DFT results

Calculations on a bilayer of BiTeCl (Te-Bi-Cl from the bottom) in AbC BaC stacking (sites lettered from the bottom, anions in capitals) with r2SCAN+rVV10 (remark: not checked against measurements) yield a calculated Eg of 1.27 eV.
Calculations on antipolar orthorhombic (Pbca) Hf0.25Zr0.75O2 doped with 12.5 cat.% Sc, charge-compensated by oxygen vacancies on 3.12% of the O sites (stress-free, one quasi-random Zr21Hf7Sc4O62 cell) with HSE06 on r2SCAN+rVV10 geometries (remark: not checked against measurements) yield a calculated Eg (counting any defect levels) of 5.24 eV.
Calculations on wurtzite-structure AlN containing 12.5 at.% zinc and 12.5 at.% germanium relative to total cations (stress-free, one quasi-random Al36Zn6Ge6N48 cell, lowest unconstrained path found for polarization reversal in 48 formula units) with HSE06 on r2SCAN+rVV10 geometries yield a calculated Eg (at the transition state) of 3.35 eV.
With HSE06 on r2SCAN+rVV10 geometries, we obtain for Hf0.5Zr0.5O2 in the polar orthorhombic Pca2_1 phase ((101) film at 0% biaxial strain, one quasi-random Hf16Zr16O64 cell, uniform polarization reversal with the polar and spacer layers swapping roles) (remark: another path to the same state is lower) a calculated Eg (at the transition state) of 6.13 eV.
With GGA-PBEsol, we obtain for antipolar orthorhombic (Pbca) HfO2 with Gd on 6.25% of the cation sites and compensating vacancies on 1.56% of the O sites (clamped to the polar phase's (001) plane at +3% biaxial strain, in its own lowest orientation, one quasi-random Hf30Gd2O63 cell) (remark: not checked against measurements; 4f levels left out) a calculated Eg (counting any defect levels) of 3.87 eV.
With HSE06 on r2SCAN+rVV10 geometries, we obtain for polar orthorhombic Hf0.5Zr0.5O2 (space group Pca2_1) with 3.12% of the cations replaced by Y and 1.56% of the anions replaced by F (stress-free, one quasi-random Zr16Hf15YO63F cell) (remark: not checked against measurements) a calculated Eg (counting any defect levels) of 5.70 eV.
With HSE06 on r2SCAN+rVV10 geometries, we obtain for Sr-substituted polar orthorhombic ZrO2 with Sr on 3.12% of cation sites, having compensating vacancies on 1.56% and uncompensated vacancies on 3.12% of its O sites (stress-free, one quasi-random Zr31SrO61 cell, uniform polarization reversal with oxygen crossing the cation planes, through Pbcm) a calculated Eg (at the transition state) of 1.82 eV.
Calculations on Pca2₁ ZrO2 with 6.25% Sn on the cation sites ((111) film at -2% biaxial strain, one quasi-random Zr30Sn2O64 cell, uniform polarization reversal through the tetragonal structure) with HSE06 on r2SCAN+rVV10 geometries yield a calculated Eg (at the transition state) of 5.54 eV.
Calculations on antipolar orthorhombic (Pbca) ZrO2 doped with 12.5 cat.% Al, charge-compensated by oxygen vacancies on 3.12% of the O sites (clamped to the polar phase's (001) plane at -2% biaxial strain, in its own lowest orientation, one quasi-random Zr28Al4O62 cell) with HSE06 on r2SCAN+rVV10 geometries (remark: not checked against measurements) yield a calculated Eg (counting any defect levels) of 5.06 eV.
With r²SCAN, we obtain for Ca-doped wurtzite Zn0.67Mg0.33O with Ca on 16.7% of cation sites (stress-free, one quasi-random Zn24Mg16Ca8O48 cell) (remark: the same calculation in HSE06 missed its lab check) a calculated Eg (counting any defect levels) of 2.47 eV.
Calculations on a bilayer of SnSSe (Se-Sn-S from the bottom) on SnS2 in AbC BaC stacking (sites lettered from the bottom, anions in capitals, strained to a common lattice) with HSE06 on r2SCAN+rVV10 geometries (remark: not checked against measurements) yield a calculated Eg of 1.44 eV.
With r2SCAN+rVV10, we obtain for Hf0.5Zr0.5O2:Ba (Pca2₁, 3.12% cation-site substitution, 1.56% of O sites vacant for charge balance) (clamped to the polar phase's (001) plane at +2% biaxial strain, in its own lowest orientation, one quasi-random Zr16Hf15BaO63 cell) (remark: not checked against measurements) a calculated Eg (counting any defect levels) of 4.31 eV.